r2SCAN run on Pd5Cu2 [C2/c] finished: nearest-neighbour Pd–Cu distance = 2.62 Å, nearest-neighbour Pd–Pd distance = 2.68 Å
r2SCAN run on Ir2Ga9 [Pc] finished: nearest-neighbour Ir–Ga distance = 2.49 Å
r²SCAN+rVV10 run on RbMgAuSe2 [Cmme, #67] finished: nearest-neighbour Au–Se distance = 2.44 Å, nearest-neighbour Mg–Se distance = 2.61 Å, nearest-neighbour Rb–Se distance = 3.50 Å
r²SCAN+rVV10 run on Sr2RhN [P4/mmm, #123] finished: nearest-neighbour Rh–N distance = 1.89 Å, nearest-neighbour Sr–N distance = 2.66 Å
r²SCAN+U run on KV(CO3)2 [P-1, #2] finished: nearest-neighbour C–O distance = 1.27 Å, nearest-neighbour V–O distance = 1.97 Å, nearest-neighbour K–O distance = 2.72 Å
r2SCAN run on LaCu2AlS4 [I222, #23] finished: nearest-neighbour Cu–S distance = 2.24 Å, nearest-neighbour Al–S distance = 2.25 Å, nearest-neighbour La–S distance = 3.04 Å
r2SCAN run on TiFe14Al [Cmmm] finished: nearest-neighbour Fe–Fe distance = 2.44 Å, nearest-neighbour Fe–Al distance = 2.50 Å, nearest-neighbour Ti–Fe distance = 2.50 Å
r2SCAN run on Hf7B6C3 [Cmmm, #65] finished: nearest-neighbour B–B distance = 1.82 Å, nearest-neighbour Hf–C distance = 2.22 Å, nearest-neighbour Hf–B distance = 2.47 Å
r²SCAN+rVV10 run on C18H14N2O3S [P-1] finished: nearest-neighbour C–H distance = 1.08 Å, nearest-neighbour O–N distance = 1.29 Å, nearest-neighbour C–N distance = 1.34 Å, nearest-neighbour C–C distance = 1.36 Å, nearest-neighbour O–S distance = 1.43 Å
r2SCAN run on SrAgIn11 [C2/m, #12] finished: nearest-neighbour Ag–In distance = 3.00 Å, nearest-neighbour In–In distance = 3.01 Å, nearest-neighbour Sr–In distance = 3.67 Å
r²SCAN+rVV10 run on ordered Cs1.5K0.5TlBr3 [C2/m, #12] finished: nearest-neighbour K–Br distance = 3.30 Å, nearest-neighbour Tl–Br distance = 3.34 Å, nearest-neighbour Cs–Br distance = 3.56 Å
r²SCAN+rVV10 run on Cs4PbS3 [P2_1, #4] finished: nearest-neighbour Pb–S distance = 2.61 Å, nearest-neighbour Cs–S distance = 3.25 Å
r²SCAN+rVV10 run on Na3Er2SbTe6 [C2/m, #12] finished: nearest-neighbour Er–Te distance = 3.06 Å, nearest-neighbour Sb–Te distance = 3.06 Å, nearest-neighbour Na–Te distance = 3.19 Å
r²SCAN+rVV10 run on C7H5N3O6 [P-1, #2] finished: nearest-neighbour C–H distance = 1.08 Å, nearest-neighbour O–N distance = 1.22 Å, nearest-neighbour C–C distance = 1.38 Å
r2SCAN run on LiBa3SbO6 [R-3c] finished: nearest-neighbour Sb–O distance = 2.01 Å, nearest-neighbour Li–O distance = 2.34 Å, nearest-neighbour Ba–O distance = 2.62 Å
r²SCAN+rVV10 run on phosphorus(V) bromide [Pbcm, #57] finished: nearest-neighbour P–Br distance = 2.17 Å, nearest-neighbour Br–Br distance = 3.05 Å
r²SCAN+rVV10 run on Y5ZrBi6 [C2/m, #12] finished: nearest-neighbour Zr–Bi distance = 3.04 Å, nearest-neighbour Y–Bi distance = 3.11 Å
r2SCAN run on La4Ni2Hg3 [P2/m, #10] finished: nearest-neighbour Ni–Ni distance = 2.46 Å, nearest-neighbour La–Ni distance = 2.82 Å, nearest-neighbour Ni–Hg distance = 3.01 Å, nearest-neighbour Hg–Hg distance = 3.10 Å
r2SCAN run on HfTaCo4 [F-43m, #216] finished: nearest-neighbour Co–Co distance = 2.41 Å, nearest-neighbour Hf–Co distance = 2.83 Å, nearest-neighbour Ta–Co distance = 2.83 Å
r2SCAN run on YZrW4 [F-43m, #216] finished: nearest-neighbour W–W distance = 2.73 Å, nearest-neighbour Y–W distance = 3.20 Å, nearest-neighbour Zr–W distance = 3.20 Å
r2SCAN run on ScRh4Sn6 [I-42m, #121] finished: nearest-neighbour Rh–Sn distance = 2.57 Å, nearest-neighbour Sc–Rh distance = 3.12 Å
r²SCAN+rVV10 run on C8H8HgN4S2 [Fdd2] finished: nearest-neighbour C–H distance = 1.08 Å, nearest-neighbour C–N distance = 1.17 Å, nearest-neighbour C–S distance = 1.66 Å, nearest-neighbour Hg–S distance = 2.44 Å
r2SCAN run on K2Pr2IrO7 [R-3c] finished: nearest-neighbour Ir–O distance = 1.93 Å, nearest-neighbour Pr–O distance = 2.27 Å, nearest-neighbour K–O distance = 2.68 Å
r²SCAN+rVV10 run on PuHBr4 [P-1, #2] finished: nearest-neighbour H–Br distance = 1.62 Å, nearest-neighbour Pu–Br distance = 2.84 Å
r²SCAN+U run on CrV3Sb2(PO4)6 [P1, #1] finished: nearest-neighbour P–O distance = 1.50 Å, nearest-neighbour Cr–O distance = 1.90 Å, nearest-neighbour V–O distance = 1.90 Å, nearest-neighbour Sb–O distance = 2.10 Å
r²SCAN+rVV10 run on ordered Mg0.75Zn0.25Br2 [R-3m, #166] finished: nearest-neighbour Zn–Br distance = 2.63 Å, nearest-neighbour Mg–Br distance = 2.66 Å
r2SCAN run on MgInGa4 [F-43m, #216] finished: nearest-neighbour Ga–Ga distance = 2.75 Å, nearest-neighbour In–Ga distance = 3.23 Å, nearest-neighbour Mg–Ga distance = 3.23 Å
r2SCAN run on YAlSn2 [P4/mmm, #123] finished: nearest-neighbour Al–Sn distance = 3.21 Å, nearest-neighbour Y–Sn distance = 3.21 Å
r²SCAN+rVV10 run on MnPd2O6 [P-31m, #162] finished: nearest-neighbour Mn–O distance = 1.92 Å, nearest-neighbour Pd–O distance = 2.00 Å
r2SCAN run on NaCaTaO4 [Cmcm, #63] finished: nearest-neighbour Ta–O distance = 1.83 Å, nearest-neighbour Na–O distance = 2.24 Å, nearest-neighbour Ca–O distance = 2.31 Å
r2SCAN run on ordered HfPdAuIn0.5Al0.5 [P-4m2, #115] finished: nearest-neighbour Hf–Pd distance = 2.77 Å, nearest-neighbour Pd–Al distance = 2.77 Å, nearest-neighbour Hf–Au distance = 2.79 Å, nearest-neighbour Au–In distance = 2.89 Å
r2SCAN run on Ca2Pd12As7 [P-3, #147] finished: nearest-neighbour Pd–As distance = 2.47 Å, nearest-neighbour Ca–As distance = 3.14 Å